[r²SCAN] Fr2AgAlF6 (space group Fm-3m): mean Fr Bader volume = 33.3 Å^3, mean Ag Bader volume = 19.9 Å^3, mean Al Bader volume = 3.1 Å^3, mean F Bader volume = 13.6 Å^3
[r²SCAN] TaNi12Sn3 (space group P4/mmm): mean Ta Bader volume = 12.4 Å^3, mean Ni Bader volume = 11.8 Å^3, mean Sn Bader volume = 14.8 Å^3